{"formula": "rhombohedral GaPSZn", "sg": "R3m, No. 160", "xc": "mBJ", "computed excess of the least direct gap over the band gap in mBJ [eV]": 0.30}
{"formula": "YMn3Al4O12", "sg": "Im-3", "xc": "r²SCAN+U", "volume [Å³ per atom]": 9}
{"formula": "monoclinic phosphoryl dibromide fluoride (POBr₂F)", "sg": "P2₁/c, No. 14", "case": "(201̄)-oriented surface", "xc": "r²SCAN+rVV10", "surface energy [J/m²]": 0.1}
{"formula": "trigonal O₆SnTi₂", "sg": "P3̄1m, No. 162", "xc": "r2SCAN meta-GGA", "bulk modulus [GPa]": 222}
{"formula": "hexagonal AuGaO₂", "sg": "P6₃/mmc, No. 194", "xc": "HSE06 hybrid DFT", "computed band gap [eV]": 1.1}
{"formula": "orthorhombic Co₆FeMn₅", "sg": "Cmmm, No. 65", "xc": "r2SCAN meta-GGA", "net magnetic moment [μB per atom]": 2.1}
{"formula": "RhSn", "sg": "Pnma", "xc": "r2SCAN meta-GGA", "shear modulus [GPa]": 48, "Young's modulus [GPa]": 129}
{"formula": "tetragonal BeHgTe₂", "sg": "I4̄2d, No. 122", "xc": "r²SCAN+rVV10", "volume [Å³ per atom]": 28}
{"formula": "orthorhombic Al₄O₇Sn", "sg": "Pmn2₁, No. 31", "xc": "r2SCAN meta-GGA", "net magnetic moment [μB per atom]": 0.0}
{"formula": "rhombohedral silver hexafluorotantalate (AgTaF₆)", "sg": "R3̄, No. 148", "case": "(21̄1̄6)-oriented surface", "xc": "r²SCAN+rVV10", "remark": "perhaps lowered by a distortion", "surface energy [J/m²]": 0.3}
{"formula": "trigonal FeInMn₇Nb₃", "sg": "P3m1, No. 156", "xc": "r2SCAN meta-GGA", "formation energy [eV per atom]": 0.0}
{"formula": "cubic cadmium polonide (CdPo)", "sg": "F4̄3m, No. 216", "xc": "HSE06 hybrid DFT", "remark": "without spin-orbit coupling", "computed band gap [eV]": 0.2}
{"formula": "(011̄2) trigonal CuGa₂Sc₃ surface", "sg": "P3̄m1, No. 164", "xc": "r2SCAN meta-GGA", "surface energy [J/m²]": 1.4}
{"formula": "rhombohedral Fe₅O₈Si", "sg": "R3m, No. 160", "case": "transition: Curie", "xc": "HSE06 fit to orders", "mean-field Curie temperature by the fit to orders in HSE06 [K]": 809, "Curie-Weiss temperature by the fit to orders in HSE06 [K]": -383, "magnon bandwidth by the fit to orders in HSE06 [meV]": 128, "spin-wave stiffness by the fit to orders in HSE06 [meV Å²]": 245}
{"formula": "hexagonal AgBi₃Zr₅", "sg": "P6₃/mcm, No. 193", "xc": "r2SCAN meta-GGA", "bulk modulus [GPa]": 110}
{"formula": "monoclinic AsBe₂P₃Si₂", "sg": "C2, No. 5", "xc": "r²SCAN+rVV10", "density [g/cm³]": 2.93, "energy above competing phases [meV/atom]": 4, "cohesive energy [eV/atom]": 4.30}
{"formula": "cubic ReTa", "sg": "Pm3̄m, No. 221", "xc": "the RPA on formation and cohesion (on r²SCAN's orbitals)", "cohesive energy by the RPA [eV per atom]": 8.44, "formation energy by the RPA [eV per atom]": -0.469}
{"formula": "(112̄6) rhombohedral Co₈MgSc₃ surface", "sg": "R3m, No. 160", "xc": "r2SCAN meta-GGA", "surface energy [J/m²]": 2.0}
{"formula": "tetragonal AlFe₇", "sg": "I4/mmm, No. 139", "xc": "r²SCAN+DMFT at 600 K with a fixed double counting", "magnetic ions' share of the states at the poorer edge of the gap by DMFT, taken as 0 if there is no gap or a wide band sets it [%]": 0.00}
{"formula": "monoclinic Cd₃SSe₂", "sg": "Cc, No. 9", "xc": "HSE06 hybrid DFT", "computed least direct gap [eV]": 1.69, "computed band gap with spin-orbit coupling [eV]": 1.59}
{"formula": "tetragonal B₁₀F₁₂", "sg": "I4₁/a, No. 88", "xc": "HSE06 hybrid DFT", "computed band gap [eV]": 4.5}
{"formula": "trigonal rubidium hexafluorohafnate (Rb₂HfF₆)", "sg": "P3̄m1, No. 164", "xc": "HSE06 hybrid DFT", "computed band gap [eV]": 9.5}
{"formula": "W3P", "sg": "I-42m", "xc": "r²SCAN+DMFT at 600 K with a fixed double counting, paramagnetic", "paramagnet's gap by DMFT [eV]": 0.0, "mass enhancement by DMFT": 1.08, "electronic heat capacity coefficient γ by DMFT, per formula unit [mJ/(mol K²)]": 5.6, "largest instantaneous local moment along one axis by DMFT [μB]": 1.71, "paramagnet's largest lasting local moment along one axis by DMFT [μB]": 0.08, "observed": "W3P (I-4): band gap = 0 eV (a metal, no gap)"}
{"formula": "C15 Al₂Ca", "sg": "Fd3̄m, No. 227", "xc": "r2SCAN meta-GGA", "formation energy [eV per atom]": -0.4, "observed": "formation enthalpy = -100 kJ/mol, or -0.346 eV/atom"}